First-principles data

According to r²SCAN, CsRbCa2Sb2 (space group P4mm) (on the lattice of CsRbCa2Bi2) (remark: without LO-TO splitting) has a highest phonon wavenumber at q = 0 (without LO–TO splitting) of 187 cm^-1.
At the r2SCAN+rVV10 level, HfTe₂ (space group P6₃mc, No. 186) (under biaxial strain of +1% in the (0001) plane) shows a unit-cell edge length a of 4.011 Å, a c of 13.68 Å, a crystallographic density D_x of 7.556 g/cm3, an average nearest-neighbor distance ⟨d_NN⟩ of 2.890 Å, a shortest center-to-vertex distance in the Hf coordination polyhedron of 2.888 Å and a largest Hf–ligand distance in the first coordination shell of 2.893 Å.
At the BEEF-vdW level, TiPtS₂Se₂ (space group P3̄m1, No. 164) (remark: doubtful: it relaxed to a cell whose proportions differ from the given one's by over 8%) shows a lowest zone-center optical phonon frequency (negative if imaginary) of 14.17 cm^-1.
At the PBEsol+DMFT level, CaRu₂Ga₃ (space group P6/mmm, No. 191) shows a max. long-lived d moment (PM state) of 0.229 μB, a largest unscreened (instantaneous) d-shell local moment of 1.458 μB and a ratio of the quasiparticle effective mass to the band mass of 1.302.
At the GGA-PBEsol level, Ca4Mn4Sn3Ge (space group I4mm) (remark: not the ground state) shows a crystallographic density D_x of 4.911 g/cm3, an average nearest-neighbor distance ⟨d_NN⟩ of 2.791 Å, a unit-cell edge length a of 6.199 Å, a c of 14.24 Å and a Ca-site bond distance averaged over the first neighbor shell of 3.377 Å.
According to MS1, Ti₂W₂C₃ (space group Imm2, No. 44) has a density of states N(E) averaged over approximately E_F ± 0.2 eV of 0.387 states/eV per atom.
According to LDA, NbCoSi (space group F4̄3m, No. 216) has an average volume per atom of 14 Å3/atom.
At the LAK level, AlSiP (space group P3m1, No. 156) shows a theoretical energy band gap of 1.7 eV.